Formula & Symmetry & System & Method & Calculated band gap [eV] \\
\hline
CdCu$_2$Zn$_2$Se$_5$ & R3m, #160 & - & HISS+SOC & 0.00 \\
SeO2 & Pmc21 & +1% uniaxial strain along [010] & HSE06+D3 & 5.19 \\
Nb2MoZn & P4/mmm & -1.5% uniaxial strain along [110] & r2SCAN meta-GGA & 0.00 \\
Pb$_2$SnSeTe$_2$ & Cm, #8 & - & HSE06 hybrid DFT & 0.59 \\